Q: What does vdW-DF-cx give for an In atom occupying a Pb lattice site in Pb₂AgClBr₄ (space group C2/m) (1 in 6)?
A: The total magnetic moment per cell is 0.993 μB and the largest atomic spin magnetic moment is 0.316 μB.

Q: What does r2SCAN give for a neutral F-site vacancy in VZrO₄F (space group C2/m) (28-atom cell)?
A: The total magnetic moment per cell is 1 μB and the largest atomic spin magnetic moment is 0.324 μB.

Task: estimate the r2SCAN result for Ge substituting for Sb (site 1 of 2) in In6AlP5Sb2 (space group P1) (1 in 4) (remark: doubtful).
Answer: total magnetic moment per cell 0.333 μB and largest atomic spin magnetic moment 0.085 μB

Task: estimate the PBEsol result for a Cd atom occupying an Al lattice site (6-fold site) in Al₄Bi₂O₉ (space group Pbam) (1 in 8) (remark: doubtful).
Answer: total magnetic moment per cell 0.500 μB and largest atomic spin magnetic moment 0.087 μB

Q: What does PBEsol give for a vanadium atom occupying a Mo lattice site in MoLa₂O₆ (space group I4₁/acd) (1 in 4)?
A: The total magnetic moment per cell is 0.999 μB and the largest atomic spin magnetic moment is 0.077 μB.

Q: What does PBEsol give for an Ir atom occupying a Hf lattice site in tetragonal HfSrO₃ (1 in 8)?
A: The total magnetic moment per cell is 1 μB and the largest atomic spin magnetic moment is 0.497 μB.

Q: What does PBEsol give for an Y atom occupying a Sr lattice site in Cu₃MnSr₂Ge₄ (space group C222) (1 in 6) (remark: doubtful)?
A: The total magnetic moment per cell is 9.469 μB.

Task: estimate the PBEsol+U result for Ta substituting for Lu in scheelite-type LuVO4 (space group I41/a) (1 in 4).
Answer: total magnetic moment per cell 2 μB and largest atomic spin magnetic moment 0.951 μB

Q: What does PBEsol give for a Br atom occupying a S lattice site (site 5 of 5) in ordered Cd₀.₅Zn₀.₅S₀.₆₂₅Te₀.₃₇₅ (space group P3m1) (1 in 15) (remark: doubtful)?
A: The total magnetic moment per cell is 0.326 μB and the largest atomic spin magnetic moment is 0.018 μB.

Q: What does EV93 give for a Rh atom occupying a Nb lattice site in monoclinic NbAlO₄ (space group C2/m) (1 in 6)?
A: The total magnetic moment per cell is 2.008 μB and the largest atomic spin magnetic moment is 0.961 μB.

Q: What does LDA give for a neutral Ga-site vacancy (site 1 of 3) in ordered Ga₀.₇₅Al₀.₂₅P₀.₅As₀.₅ (space group Pm) (32-atom cell) (remark: doubtful: the moment doesn't fit the electron count, so bands are partly filled on this k-mesh)?
A: The total magnetic moment per cell is 1.796 μB and the largest atomic spin magnetic moment is 0.133 μB.

Task: estimate the WC result for a Cr atom occupying a Ni lattice site in NiBa₃O₄ (space group R-3c) (1 in 4).
Answer: total magnetic moment per cell 8 μB and largest atomic spin magnetic moment 2.072 μB